Calculated properties

[r²SCAN+rVV10] TiN(111) fully covered by NH groups sitting where the next N atoms would be, reaction N-H* + Hf(OtBu)4 → N-Hf(OtBu)3* + tBuOH (Hf(OtBu)4 = tetrakis(tert-butoxo)hafnium), in-plane cell area 1.47 nm² (remark: not checked against measurements): reaction energy from the separated reactants to the separated products = -0.70 eV
[r²SCAN+rVV10] bare Co(0001) surface, reaction Si(nPr)(OMe)3 → Si(nPr)(OMe)2* + OMe* (Si(nPr)(OMe)3 = trimethoxy(propyl)silane), in-plane cell area 1.47 nm² (remark: not checked against measurements): E(adsorbed products) − E(separated reactants), with the surface annealed = -1.55 eV